Computed values

Task: estimate the r²SCAN on HSE06 geometries result for Li on Zn's site next to a vacancy of Zn in wurtzite ZnO (P63mc) (charge -2, spin 1/2, about C1 symmetry).
Answer: total spin population on the Li atoms 0.00 electrons, total spin population on the O atoms 0.97 electrons and total spin population on the Zn atoms 0.04 electrons

Task: estimate the DD-PBE0 on HSE06 geometries result for a nearest-neighbor Li_{i}–V_{Si} pair in low quartz (silicon(IV) oxide) (charge state -2, total spin 1/2, approximate point group C1) (remark: HSE06, which gave the structure, may spread the hole too far).
Answer: total spin population on the Li atoms -0.01 electrons, total spin population on the O atoms 1.00 electrons and total spin population on the Si atoms 0.01 electrons

Task: estimate the DD-PBE0 on HSE06 geometries result for a nearest-neighbor Li_{i}–V_{Si} pair in elemental silicon (charge state +1, S = 1, approximately Cs symmetry).
Answer: total spin population on the Li atoms 0.28 electrons and total spin population on the Si atoms 1.73 electrons